Formula  Symmetry  Case  Method  Smallest-magnitude principal value of the ¹⁴N hyperfine tensor [MHz]  ¹⁴N A-tensor eigenvalue of intermediate magnitude [MHz]  ¹⁴N hyperfine A-tensor eigenvalue with the largest absolute value [MHz]  Core-polarization contribution to the ¹⁴N isotropic hyperfine coupling constant [MHz]
wurtzite AlN  #186  nearest-neighbor Ge_Al–Vac_Al pair, charge 0, spin 1, about C1 symmetry, nucleus: N with 3 Al at 1.87 Å, 3.47 Å from the atom with the most spin  hybrid DFT (HSE06)  -3.81  -4.05  49.5  -17.7